U8NbMo2Tc (Pmmm) | r2SCAN+rVV10 | magnetic moment per atom 0.0 Bohr magnetons per atom
orthorhombic BeGaAsTe(010) slab (Pna21) | r2SCAN+rVV10 | γ_surf 0.6 J/m²
orthorhombic Cs3InAs2 (Pbca), temperature: 300 | Boltzmann equation in r2SCAN+rVV10 | directionally averaged lattice thermal conductivity κL at room temperature from the r2SCAN phonon BTE 0.24 W/mK | lowest principal lattice thermal conductivity at room temperature from the phonon Boltzmann equation with r2SCAN force constants 0.22 W/mK | highest-to-lowest directional ratio of lattice thermal conductivity κl at room temperature obtained by solving the BTE with r2SCAN force constants 1.14 | mode-averaged phonon linewidth normalized by frequency at room temperature in r2SCAN with van der Waals corrections 6.6 %
monoclinic Te8S (C2) | DFT (r2SCAN) | elastic shear modulus 10 GPa | Young's modulus of elasticity 25 GPa
SnSi10N14 (P21/m) | hybrid DFT (HSE06) | calculated Eg 2.0 eV
La2ZrTiO4N2 (P21) | DFT (r2SCAN) | density 6.37 g cm⁻³ | ΔE vs. competing phases 30 meV per atom | atomization energy per atom 6.92 eV atom⁻¹
Cu7MgGe8O24 (P2/m) | DFT-PBEsol | maximum on-site magnetic moment 0.63 μ_B | saturation magnetization 0.02 T | magnetic energy difference ΔE = E_other − EFM (lowest-energy other order) -60 meV per magnetic atom
CuZn2Au3Si2Te8 (P-4), temperature: 300 | DFT (r2SCAN) | κL,c(300 K) from DFT (r2SCAN) + phonon BTE 0.32 W/mK